Calculations on Fe3Pt (P63/mmc) with r²SCAN yield an E(lowest non-FM order) − E(FM) of 92 meV per magnetic atom.
Calculations on Ba3Zr2Os2O12 (Pn-3m) with r²SCAN yield an E(lowest non-FM order) − E(FM) of -120 meV per magnetic atom.
Calculations on Ba3Mn2Fe2O8 (P1) with r²SCAN yield an E(lowest non-FM order) − E(FM) of -296 meV per magnetic atom.
With r²SCAN, we obtain for LaMnGa3 (I-4m2) an E(lowest non-FM order) − E(FM) of 89 meV per magnetic atom.
Calculations on YCrI (P-3m1) with r2SCAN+rVV10 yield an E(lowest non-FM order) − E(FM) of -613 meV per magnetic atom.
Calculations on cobalt(II) pyroarsenate (P-31m) with r2SCAN+U yield an E(lowest non-FM order) − E(FM) of -5 meV per magnetic atom.
With r²SCAN, we obtain for Rb2NiMn2O6 (C2/m) (remark: the magnetic order is undecided) an E(lowest non-FM order) − E(FM) of -37 meV per magnetic atom.
With r²SCAN, we obtain for LiMn2Ge (P4/mmm) an E(lowest non-FM order) − E(FM) of -129 meV per magnetic atom.
With r²SCAN, we obtain for TlRaLaCuO5 (P21) an E(lowest non-FM order) − E(FM) of -81 meV per magnetic atom.
With r²SCAN, we obtain for Ba2FeReO6 (P63mc) an E(lowest non-FM order) − E(FM) of 61 meV per magnetic atom.
Calculations on iron(IV) fluoride (Fdd2) with r2SCAN+U yield an E(lowest non-FM order) − E(FM) of -10 meV per magnetic atom.
With r2SCAN+U, we obtain for CrO (P42/m) an E(lowest non-FM order) − E(FM) of -229.4 meV per magnetic atom.
Calculations on K3RhO3 (P-1) with r²SCAN yield an E(lowest non-FM order) − E(FM) of -5 meV per magnetic atom.
Calculations on BaMnON (P4/nmm) with r²SCAN yield an E(lowest non-FM order) − E(FM) of -102 meV per magnetic atom.
Calculations on GaAl2CrO6 (R3) with r2SCAN+U yield an E(lowest non-FM order) − E(FM) of -70.5 meV per magnetic atom.
With r²SCAN, we obtain for Fe2GeS4 (I-42m) an E(lowest non-FM order) − E(FM) of -98 meV per magnetic atom.
Calculations on FeOsO4 (I41md) with r2SCAN+U yield an E(lowest non-FM order) − E(FM) of -110 meV per magnetic atom.
With r2SCAN+U, we obtain for manganous chloride (Pnnm) an E(lowest non-FM order) − E(FM) of -28.6 meV per magnetic atom.
With r2SCAN+rVV10, we obtain for LiCuO2 (Fd-3m) an E(lowest non-FM order) − E(FM) of 19 meV per magnetic atom.
Calculations on KFe4O7 (P312) with r2SCAN+U yield an E(lowest non-FM order) − E(FM) of -261 meV per magnetic atom.
With r²SCAN, we obtain for CrVTe2I (Pnma) an E(lowest non-FM order) − E(FM) of 14 meV per magnetic atom.
With r²SCAN, we obtain for MgNiIrGa (F-43m) an E(lowest non-FM order) − E(FM) of 6 meV per magnetic atom.
Calculations on Co2OCl2 (Fddd) with r2SCAN+U yield an E(lowest non-FM order) − E(FM) of -49 meV per magnetic atom.
Calculations on LiCuMnS2 (Fdd2) with r²SCAN yield an E(lowest non-FM order) − E(FM) of -124 meV per magnetic atom.
With r2SCAN+rVV10, we obtain for MoReO4Cl2 (P21/m) an E(lowest non-FM order) − E(FM) of -118.9 meV per magnetic atom.
With r2SCAN+U, we obtain for diiron trioxide (C2/m) an E(lowest non-FM order) − E(FM) of -255 meV per magnetic atom.
Calculations on Co2WAl (Fm-3m) with r²SCAN yield an E(lowest non-FM order) − E(FM) of 101 meV per magnetic atom.
Calculations on MnCo4P (P4/nmm) with r²SCAN yield an E(lowest non-FM order) − E(FM) of 89.9 meV per magnetic atom.
With r²SCAN, we obtain for Li2ZrV2O5 (C2/c) an E(lowest non-FM order) − E(FM) of -297 meV per magnetic atom.
Calculations on NaRuB2O6 (P21) with r²SCAN yield an E(lowest non-FM order) − E(FM) of -248 meV per magnetic atom.
With r2SCAN+U, we obtain for MnWF6 (R-3) an E(lowest non-FM order) − E(FM) of -18 meV per magnetic atom.
Calculations on MnSbO4 (I41md) with r2SCAN+rVV10 yield an E(lowest non-FM order) − E(FM) of 53 meV per magnetic atom.